Calculated properties

According to PBEsol, Ca substituting for La (20-fold site) in LaCo4B [P6/mmm] (1 in 6) has a density of states within about 0.4 eV of the Fermi level of 1.138 states/eV per atom, a spin polarisation near the Fermi level of -53.50 %, a net spin moment of the cell of 20.6 μB and a largest spin moment on one atom of 1.679 μB.